First-principles data

crystal	space group	case	theory	result
Sc2Ge3Br12	P31m	no spin	r2SCAN+rVV10	volumetric mass density 4.14 g/cm³; cohesive energy (E<sub>coh</sub>) 3.46 eV/atom
C9 F1 Si9	P3m1, no. 156	-	r2SCAN+rVV10	volumetric mass density 3.17 g/cm³; energy relative to competing phases 30 meV atom⁻¹; cohesive energy (E<sub>coh</sub>) 6.47 eV/atom
As1 Ba4 Br1 Te2	Cmmm, no. 65	-	r2SCAN+rVV10	volumetric mass density 4.85 g/cm³; energy relative to competing phases 11 meV atom⁻¹; cohesive energy (E<sub>coh</sub>) 4.30 eV/atom
C1 Te2 Zr2	P-3m1, no. 164	-	r²SCAN	volumetric mass density 6.55 g/cm³; energy relative to competing phases 139 meV atom⁻¹; cohesive energy (E<sub>coh</sub>) 5.61 eV/atom; density of states at the Fermi energy 0.65 per eV per atom
Co9 Fe5 Ni1 Si5	P2<sub>1</sub>, no. 4	-	r²SCAN	volumetric mass density 7.62 g/cm³; energy relative to competing phases 25 meV atom⁻¹; cohesive energy (E<sub>coh</sub>) 5.09 eV/atom; density of states at the Fermi energy 0.24 per eV per atom
CuVO4	Imma	-	r2SCAN+U	volumetric mass density 4.54 g/cm³; energy relative to competing phases 79 meV atom⁻¹
Rb2Cu2TeS	P21/m	-	r²SCAN	volumetric mass density 3.97 g/cm³; energy relative to competing phases 68 meV atom⁻¹; cohesive energy (E<sub>coh</sub>) 3.14 eV/atom
AgAu2Sc2InO6	C2/m	-	r²SCAN	volumetric mass density 7.87 g/cm³; energy relative to competing phases 10 meV atom⁻¹; cohesive energy (E<sub>coh</sub>) 5.15 eV/atom
Ge48 Re1 Ti47	Pm, no. 6	-	r²SCAN	volumetric mass density 6.44 g/cm³; energy relative to competing phases 52 meV atom⁻¹; cohesive energy (E<sub>coh</sub>) 4.91 eV/atom; density of states at the Fermi energy 0.30 per eV per atom
Ba4 O9 Sr1	I4/mmm, no. 139	-	r²SCAN	volumetric mass density 5.51 g/cm³; cohesive energy (E<sub>coh</sub>) 4.72 eV/atom
Ag1 Al1 Be1 Te4 Zn1	I-4, no. 82	-	r2SCAN+rVV10	volumetric mass density 5.41 g/cm³; energy relative to competing phases 20 meV atom⁻¹; cohesive energy (E<sub>coh</sub>) 3.24 eV/atom
Al1 Au3 Re1 Si1	P2<sub>1</sub>/m, no. 11	-	r²SCAN	volumetric mass density 14.63 g/cm³; energy relative to competing phases 19 meV atom⁻¹; cohesive energy (E<sub>coh</sub>) 4.62 eV/atom; density of states at the Fermi energy 0.23 per eV per atom
ZnTi2O2(AsO4)2	P21/c	-	r2SCAN+rVV10	volumetric mass density 4.26 g/cm³; energy relative to competing phases 33 meV atom⁻¹; cohesive energy (E<sub>coh</sub>) 5.26 eV/atom
Bi1 Mg2 Na1 Te5 Zn1	R3m, no. 160	-	rev-vdW-DF2	volumetric mass density 4.99 g/cm³
Cs1 La1 O6 Ti2	Pm-3m, no. 221	-	r2SCAN+rVV10	volumetric mass density 6.16 g/cm³; energy relative to competing phases 107 meV atom⁻¹; cohesive energy (E<sub>coh</sub>) 6.45 eV/atom
HfZr2C3	Immm	-	r²SCAN	volumetric mass density 8.53 g/cm³; energy relative to competing phases 4 meV atom⁻¹; cohesive energy (E<sub>coh</sub>) 7.80 eV/atom; density of states at the Fermi energy 0.13 per eV per atom